DFT results

According to r²SCAN, Ti4SiBi2(101) [I4/mcm, no. 140] (thickness t = 11.1 Å) has a nearest-neighbor distance averaged over all atoms of 2.613 Å, a film thickness (nucleus to nucleus) of 10.02 Å and a min. internuclear distance of 2.457 Å. According to GGA-PBEsol, the (100) surface of Au3Ge2 [P-1] (9.8 Å film) has a nearest-neighbor distance averaged over all atoms of 2.600 Å, a film thickness (nucleus to nucleus) of 8.384 Å and a min. internuclear distance of 2.564 Å. According to r²SCAN, the (11-20) surface plane of Ru2Co3Ni2 intermetallic [R3m, no. 160] (thickness t = 3.8 Å) has a nearest-neighbor distance averaged over all atoms of 2.338 Å, a film thickness (nucleus to nucleus) of 2.392 Å and a min. internuclear distance of 2.220 Å. According to GGA-PBEsol, the (110) surface plane of magnesium gold bismuth telluride (MgAuBiTe3) [P2_1/m, no. 11] (thickness t = 7.8 Å) has a nearest-neighbor distance averaged over all atoms of 2.774 Å, a film thickness (nucleus to nucleus) of 6.805 Å and a min. internuclear distance of 2.601 Å. At the r²SCAN level, the (100) surface plane of Nb2Pd intermetallic [I4/mcm, no. 140] (thickness t = 12.6 Å) shows a nearest-neighbor distance averaged over all atoms of 2.588 Å, a film thickness (nucleus to nucleus) of 10.40 Å and a min. internuclear distance of 2.472 Å. According to r²SCAN, the (001) surface of Ag4Zn2Ga5 [C2/m] (12.6 Å film) has a nearest-neighbor distance averaged over all atoms of 2.660 Å, a film thickness (nucleus to nucleus) of 10.81 Å and a min. internuclear distance of 2.544 Å. According to r²SCAN, scandium monoselenide(11-20) [P-6m2, no. 187] (thickness t = 9.0 Å) has a nearest-neighbor distance averaged over all atoms of 2.667 Å, a film thickness (nucleus to nucleus) of 7.659 Å and a min. internuclear distance of 2.621 Å. According to r²SCAN, NaFeO6I(11-20) [P312, no. 149] (thickness t = 5.0 Å) has a nearest-neighbor distance averaged over all atoms of 1.834 Å, a film thickness (nucleus to nucleus) of 4.496 Å and a min. internuclear distance of 1.633 Å. At the HSE06 level, the (11-20) surface of Cd2HgSSe2 [P3m1] (8.5 Å film) shows a nearest-neighbor distance averaged over all atoms of 2.553 Å, a film thickness (nucleus to nucleus) of 7.075 Å and a min. internuclear distance of 2.483 Å. At the r²SCAN level, PbN3Br(010) [Pnma, no. 62] (thickness t = 8.4 Å) shows a nearest-neighbor distance averaged over all atoms of 1.772 Å, a film thickness (nucleus to nucleus) of 7.053 Å and a min. internuclear distance of 1.160 Å. At the r²SCAN level, Y4SiAs2Se(100) [I-4m2, no. 119] (thickness t = 14.3 Å) shows a nearest-neighbor distance averaged over all atoms of 2.861 Å, a film thickness (nucleus to nucleus) of 11.83 Å and a min. internuclear distance of 2.788 Å. According to r²SCAN, the (100) surface plane of RuIr5 intermetallic [Cmmm, no. 65] (thickness t = 3.8 Å) has a nearest-neighbor distance averaged over all atoms of 2.560 Å, a film thickness (nucleus to nucleus) of 1.862 Å and a min. internuclear distance of 2.553 Å. At the r²SCAN level, the (10-10) surface of Zr3Rh2NiGa3 [P-62m] (6.2 Å film) shows a nearest-neighbor distance averaged over all atoms of 2.574 Å, a film thickness (nucleus to nucleus) of 4.518 Å and a min. internuclear distance of 2.453 Å. At the GGA-PBEsol level, a (010)-oriented film of VRh5 intermetallic (≈11 Å thick, Rh → Pd substitution at the outermost Rh sites) shows a nearest-neighbor distance averaged over all atoms of 2.591 Å, a height difference Δz between the highest and lowest atoms of 9.312 Å and a nearest-neighbour distance from a substitution site to the rest of the slab of 2.630 Å. At the GGA-PBEsol level, the (010) surface plane of Fe5Ni6Cu intermetallic [Cmmm, no. 65] (thickness t = 10.5 Å) shows a nearest-neighbor distance averaged over all atoms of 2.447 Å, a film thickness (nucleus to nucleus) of 8.833 Å and a min. internuclear distance of 2.423 Å. According to r²SCAN, the (100) surface plane of hafnium tungsten oxide (HfWO4) [P4/nmm, no. 129] (thickness t = 3.5 Å) has a nearest-neighbor distance averaged over all atoms of 1.978 Å, a film thickness (nucleus to nucleus) of 2.406 Å and a min. internuclear distance of 1.953 Å.